DFT results

Q: What does r²SCAN+rVV10 on rev-vdW-DF2 geometries give for an ordered monolayer of the phosphonic acid C11H23O3P (R-PO(OH)2 → RPO3H* + ½ H2, R = undec-10-enyl) on bare Cu(111) (4.55 molecules per nm², 1 per cell) (remark: this kind of calculation missed its lab check; such changes were mostly too negative)?
A: The work-function modification Δϕ due to the coating is -0.72 eV.

Task: estimate the r²SCAN+rVV10 on rev-vdW-DF2 geometries result for an ordered monolayer of the thiol C4H10S (R-SH → RS* + H*, R = butyl, H* on a surface anion) on (001) face of bare monoclinic HfO2 (surface density 3.79 molecules per nm², 1 in each cell) (remark: this kind of calculation missed its lab check; such changes were mostly too negative).
Answer: vacuum level shift ΔE_vac on coating, excluding band bending -1.23 eV